Calculations on rhombohedral Hf7 O16 Sr2 (R-3) (under biaxial strain of -0.75% in the (0001) plane) with DFT (PBE) yield a volume of 12.6 Å³ per atom.
Calculations on triclinic Al5 In1 O12 W1 (P1) (under biaxial strain of -0.5% in the (001) plane) with PET-OMat-S (machine-learned potential) yield a volume of 9.9 Å³ per atom.
With DFT (PBEsol), we obtain for tetragonal Ba2 Nb1 O6 Sn1 (P4/mmm) (under an applied pressure of 5 GPa) a volume of 13.9 Å³ per atom.
Calculations on Y4Al4Ge3Si (Amm2) (+3% biaxial strain in the (001) plane) with DFT (PBEsol) yield a volume of 20.5 Å³ per atom.